DFT results

[r2SCAN+rVV10] H-adatom-decorated Mo_W in isolated 1L 2H-WSe2 (remark: the same atoms are lower as another defect; not checked against measurements): E_b for neutral defects (isolated defects minus complex) = 0.17 eV
[DFT-HSE06] O on Se's site beside a vacancy of Se across the layer in free-standing monolayer 2H-MoSe2 (remark: not checked against measurements): E_b for neutral defects (isolated defects minus complex) = 0.25 eV
[RPBE] trimolybdenum silicide in Pm-3n, no. 223, Mo-Si divacancy (remark: not checked against measurements): E_b for Si vacancy and Mo vacancy (isolated defects minus complex) = -0.12 eV
[DFT-r2SCAN] dizirconium silicide in I4/mcm, no. 140, Zr-Si divacancy (remark: not checked against measurements; its lowest form is 2 × Si vacancy plus Si on Zr's site; uses lower magnetic states in which it wasn't relaxed): E_b for Si vacancy and Zr vacancy (isolated defects minus complex) = 0.54 eV
[DFT-PBEsol] Rh2Si in Pnma, Rh-Si divacancy (remark: not checked against measurements): E_b for Si vacancy and Rh vacancy (isolated defects minus complex) = 0.10 eV
[rev-vdW-DF2] Cr on W's site beside a vacancy of S in free-standing monolayer 2H-WS2 (remark: its spin or shape changed in this method; not checked against measurements): E_b for neutral defects (isolated defects minus complex) = 0.04 eV
[r2SCAN+rVV10] Cr on Mo's site beside O on S's site in free-standing monolayer 2H-MoS2 (remark: not checked against measurements): E_b for neutral defects (isolated defects minus complex) = -0.05 eV
[DFT-PBEsol] cobalt disilicide in Fm-3m, no. 225, Co-Si divacancy (remark: not checked against measurements): E_b for Si vacancy and Co vacancy (isolated defects minus complex) = 0.18 eV
[r2SCAN+rVV10] carbon substituting for boron next to an adsorbed hydrogen atom in suspended monolayer h-BN (remark: not checked against measurements): E_b for neutral defects (isolated defects minus complex) = 3.51 eV
[DFT-PBEsol] yttrium monosilicide in Cmcm, no. 63, Y-Si divacancy (remark: not checked against measurements): E_b for Si vacancy and Y vacancy (isolated defects minus complex) = 0.77 eV
[RPBE] nickel monoaluminide in Pm-3m, no. 221, Al vacancy defect (remark: not checked against measurements; its lowest form is Ni vacancy plus Ni on Al's site): E_b for Ni vacancy and Ni on Al's site (isolated defects minus complex) = 0.08 eV
[DFT-HSE06] vacancy of S beside a vacancy of S in the same plane in free-standing monolayer WSSe (Janus 2H) (remark: not checked against measurements): E_b for neutral defects (isolated defects minus complex) = -0.01 eV
[DFT-r2SCAN] diplatinum silicide in I4/mmm, no. 139, Pt-Si divacancy (remark: not checked against measurements): E_b for Si vacancy and Pt vacancy (isolated defects minus complex) = 0.01 eV
[DFT-r2SCAN] molybdenum in Im-3m, no. 229, Mo divacancy (remark: not checked against measurements): E_b for 2 × Mo vacancy (isolated defects minus complex) = 0.16 eV
[DFT-PBEsol] Al2Ti in Cmmm, no. 65, Al on Ti's site paired with one Ti vacancy, with the a axis shorter than b (remark: not checked against measurements): E_b for Ti vacancy and Al on Ti's site (isolated defects minus complex) = 0.15 eV
[DFT-PBEsol] Al2Sc in Fd-3m, no. 227, Al on Sc's site paired with one Sc vacancy (remark: not checked against measurements): E_b for Sc vacancy and Al on Sc's site (isolated defects minus complex) = -0.07 eV
[DFT-PBEsol] Al2Ca in Fd-3m, no. 227, Al-Ca divacancy (remark: not checked against measurements): E_b for Al vacancy and Ca vacancy (isolated defects minus complex) = 0.22 eV
[DFT-r2SCAN] lithium aluminide in Fd-3m, no. 227, Al self-interstitial (remark: not checked against measurements; its lowest form is Al on Li's site plus Li interstitial): E_b for Al on Li's site and Li interstitial (isolated defects minus complex) = 0.17 eV
[rev-vdW-DF2] V_Te–Mo_Te vacancy–substitution complex, coplanar, in isolated monolayer 2H-MoTe2 (remark: the same atoms are lower as another defect; not checked against measurements): E_b for neutral defects (isolated defects minus complex) = 0.34 eV
[DFT-HSE06] two adjacent S vacancies across the layer in suspended single-layer 1T-PtS2 (remark: not checked against measurements): E_b for neutral defects (isolated defects minus complex) = -0.44 eV
[DFT-r2SCAN] tantalum disilicide in P6_222, no. 180, Si on Ta's site paired with one Ta vacancy (remark: not checked against measurements): E_b for Ta vacancy and Si on Ta's site (isolated defects minus complex) = 0.35 eV
[RPBE] Pt2Al3 in P-3m1, Pt on Al's site paired with one Al vacancy (remark: not checked against measurements; its lowest form is 2 × Al vacancy plus Pt interstitial): E_b for 2 × Al vacancy and Pt interstitial (isolated defects minus complex) = 0.63 eV
[RPBE] iridium monosilicide in Pnma, no. 62, Ir on Si's site paired with one Si vacancy (remark: not checked against measurements; the perfect crystal would probably distort at 0 K; the crystal distorts easily, so it may depend on the cell; may not be converged with the cell's size): E_b for Si vacancy and Ir on Si's site (isolated defects minus complex) = 0.53 eV
[rev-vdW-DF2] a vacancy of Se beside a vacancy of Se in the same plane in free-standing monolayer 1T-SnSe2 (remark: depends on the cell's size; a carrier spreads over the cell; not checked against measurements): E_b for neutral defects (isolated defects minus complex) = 0.50 eV
[rev-vdW-DF2] Ge on In's site beside a vacancy of Se in free-standing monolayer InSe (remark: not checked against measurements): E_b for neutral defects (isolated defects minus complex) = 0.45 eV
[DFT-r2SCAN] LaSi2 in I41/amd, La on Si's site paired with one Si vacancy (remark: not checked against measurements; uses lower magnetic states in which it wasn't relaxed): E_b for Si vacancy and La on Si's site (isolated defects minus complex) = 2.13 eV
[DFT-PBEsol] Al6Re in Cmcm, Al on Re's site paired with one Re vacancy (remark: not checked against measurements): E_b for Re vacancy and Al on Re's site (isolated defects minus complex) = 0.14 eV
[r2SCAN+rVV10] Re on Hf's site beside a vacancy of S in free-standing monolayer 1T-HfS2 (remark: not checked against measurements): E_b for neutral defects (isolated defects minus complex) = 0.84 eV
[DFT-PBEsol] Al3Lu in Pm-3m, no. 221, Al on Lu's site paired with one Lu vacancy (remark: not checked against measurements): E_b for Lu vacancy and Al on Lu's site (isolated defects minus complex) = 0.04 eV
[DFT-r2SCAN] rhodium monosilicide in Pnma, no. 62, Rh-Si divacancy (remark: not checked against measurements): E_b for Si vacancy and Rh vacancy (isolated defects minus complex) = 0.91 eV
[DFT-PBEsol] niobium disilicide in P6_222, no. 180, Si on Nb's site paired with one Nb vacancy (remark: not checked against measurements): E_b for Nb vacancy and Si on Nb's site (isolated defects minus complex) = 0.34 eV
[DFT-HSE06] monolayer of GaS in vacuum with two neighboring sulfur atoms missing from the same plane (remark: not checked against measurements): E_b for neutral defects (isolated defects minus complex) = 0.09 eV